Computed values

outward diffusion of B at the Si-terminated ZrSi2(021) surface, axes c < a < b, 1.6 B atoms/nm², from its most stable site 2.58 to 5.16 Å deep to that up to 2.58 Å deep by rev-vdW-DF2 + harmonic transition-state theory (remark: not checked against measurements; metastable, as a structure with a displaced host atom lies lower; the saddle leads to a state with a displaced host atom) → rate constant at 200 °C expressed as log₁₀(k/s⁻¹) 6.1, rate constant at 300 °C expressed as log₁₀(k/s⁻¹) 7.2, rate constant at 400 °C expressed as log₁₀(k/s⁻¹) 8.0
F out-diffusion at the Ru(10-11) surface, 1.5 × 10¹⁴ F atoms/cm², migration from the most favorable site 2.15–4.3 Å deep to the most favorable one no deeper than 2.15 Å by r2SCAN+rVV10 + harmonic transition-state theory on rescaled rev-vdW-DF2 geometries and vibrations (remark: not checked against measurements; metastable, as a structure with a displaced host atom lies lower; the saddle leads to a state with a displaced host atom) → rate constant at 200 °C expressed as log₁₀(k/s⁻¹) 5.9, rate constant at 300 °C expressed as log₁₀(k/s⁻¹) 7.2, rate constant at 400 °C expressed as log₁₀(k/s⁻¹) 8.1
F migration (outward) at NiSi2(111) (Si termination), 5.9 at./nm² of adsorbed F (3 per simulation cell), weakest-bound atom migrating from the deeper (2.58–5.16 Å) to the shallower (≤ 2.58 Å) subsurface region, most stable site in each, others as surface spectators by rev-vdW-DF2 + harmonic transition-state theory (remark: not checked against measurements; a whole plane shifted sideways, so it may depend on the slab's size) → rate constant at 200 °C expressed as log₁₀(k/s⁻¹) 3.9, rate constant at 300 °C expressed as log₁₀(k/s⁻¹) 5.4, rate constant at 400 °C expressed as log₁₀(k/s⁻¹) 6.4
inward H transport at the spin-polarized, ferromagnetic Co(0001) surface, weakest-bound H, 14.7/nm² coverage (7 per cell), rest still adsorbed on the surface, transfer from the most stable site 0–2.15 Å deep to the most stable site 2.15–4.3 Å deep, no tunneling correction by RPBE + harmonic transition-state theory on rescaled rev-vdW-DF2 geometries and vibrations (remark: not checked against measurements) → rate constant at 200 °C expressed as log₁₀(k/s⁻¹) 6.7, rate constant at 300 °C expressed as log₁₀(k/s⁻¹) 7.9, rate constant at 400 °C expressed as log₁₀(k/s⁻¹) 8.7
outward diffusion of N at the Si-terminated TaSi2(10-12) surface, the most weakly bound atom of an adsorbed layer of 4.9 N atoms/nm² (5 per cell), with the others left on the surface, from its most stable site up to 2.15 Å deep to that on the surface by BEEF-vdW + harmonic transition-state theory on rescaled rev-vdW-DF2 geometries and vibrations (remark: not checked against measurements) → rate constant at 200 °C expressed as log₁₀(k/s⁻¹) 8.8, rate constant at 300 °C expressed as log₁₀(k/s⁻¹) 9.6, rate constant at 400 °C expressed as log₁₀(k/s⁻¹) 10.1
out-diffusion of boron at the stepped (211) surface of iridium, absorbed B (up to 2.15 Å deep) to adsorbed, each in its lowest-energy site, 1.4 atoms/nm² by r2SCAN+rVV10 + harmonic transition-state theory on rescaled rev-vdW-DF2 geometries and vibrations (remark: not checked against measurements; the saddle leads to a state with a displaced host atom) → rate constant at 200 °C expressed as log₁₀(k/s⁻¹) 7.1, rate constant at 300 °C expressed as log₁₀(k/s⁻¹) 8.2, rate constant at 400 °C expressed as log₁₀(k/s⁻¹) 8.9
amorphous MgAl2O4, reaction Al-O + HF → Al-F + H-O of one molecule with one Al-O bond, at one 1.76 Å bond picked for a low transition state, with the attacked Al bonded to 4 O, and the leaving O to 2 Al and 1 Mg at angles of 109° and 151° to the bond by transition-state theory on r2SCAN+rVV10 (remark: not checked against measurements; a learned potential made the glass; other bonds change too; may be several orders of magnitude too high; the search is unsure in glasses with a metal; includes the molecule's move from another atom, where it may react more easily; rough, as the saddle's unstable mode wasn't resolved; the attacked bond doesn't fully break; a higher saddle may lie on the way; no tunnelling or back reaction) → log₁₀ of the elementary-step rate constant in s⁻¹ once the molecule has reached the bond, at 25 °C 10.6
GeSe2 in non-crystalline form, reaction Se-Se + HBr → Se-Br + H-Se of one molecule with one Se-Se bond, at one typical 2.34 Å bond, attacked Se bonded to 1 Se and 1 Ge, leaving Se bonded to 1 Se and 1 Ge at 102° to the bond by transition-state theory on r2SCAN+rVV10 (remark: not checked against measurements; a learned potential made the glass; may be several orders of magnitude too high; the highest of 2 saddles; the attacked bond doesn't fully break; no tunnelling or back reaction) → log₁₀ of the elementary-step rate constant in s⁻¹ once the molecule has reached the bond, at 25 °C -16.7, log10 per-bond rate (s⁻¹, equilibrated with 1 bar of gas, 25 °C) -16.9
hydrogenated amorphous silicon carbide (a-SiC:H, 42 at.% H, Si40C44H60 cell), reaction Si-H + HBr → Si-Br + H2 of one molecule with one Si-H bond, single site chosen for low TS energy, bond length: 1.49 Å, attacked Si coordination: 1 H + 3 C, leaving H coordination: 1 Si by transition-state theory on r2SCAN+rVV10 (remark: not checked against measurements; the glass is a bond-switching model; may be several orders of magnitude too high; no tunnelling or back reaction) → log₁₀ of the elementary-step rate constant in s⁻¹ once the molecule has reached the bond, at 25 °C 2.6, log10 per-bond rate (s⁻¹, equilibrated with 1 bar of gas, 25 °C) -5.1
out-diffusion of F at the ε-TaN(10-11) surface terminated by N, 1.2 × 10¹⁴ F atoms/cm², migration from the most favorable site 2.15–4.3 Å deep to the most favorable one no deeper than 2.15 Å by r2SCAN+rVV10 + harmonic transition-state theory on rescaled rev-vdW-DF2 geometries and vibrations (remark: not checked against measurements; the saddle leads to a state with a displaced host atom) → rate constant at 200 °C expressed as log₁₀(k/s⁻¹) -16.4, rate constant at 300 °C expressed as log₁₀(k/s⁻¹) -11.3, rate constant at 400 °C expressed as log₁₀(k/s⁻¹) -7.6
P diffusion into the Pt(111) surface, P at 2.1 at./nm², from its strongest binding site on the surface to its strongest within 2.15 Å below it by r2SCAN+rVV10 + harmonic transition-state theory on rescaled rev-vdW-DF2 geometries and vibrations (remark: not checked against measurements; the highest saddle may be that of a move along the surface) → rate constant at 200 °C expressed as log₁₀(k/s⁻¹) -3.1, rate constant at 300 °C expressed as log₁₀(k/s⁻¹) -0.3, rate constant at 400 °C expressed as log₁₀(k/s⁻¹) 1.6
porous organosilicate glass (SiCOH) with a CH3:Si ratio of 2:3 (Si27C18O45H54 model), reaction Si-CH3 + CH3OH → Si-OCH3 + CH4 of one molecule with one Si-CH3 bond, one representative site, d(Si–C) = 1.84 Å, attacked Si bound to 3 O + 1 C, leaving C to 3 H + 1 Si, ∠Si–C–X = 111°, 111°, 111° by transition-state theory on r2SCAN+rVV10 (remark: not checked against measurements; the glass is a bond-switching model; may be several orders of magnitude too high; no tunnelling or back reaction) → log₁₀ of the elementary-step rate constant in s⁻¹ once the molecule has reached the bond, at 25 °C -22.2, log10 per-bond rate (s⁻¹, equilibrated with 1 bar of gas, 25 °C) -22.7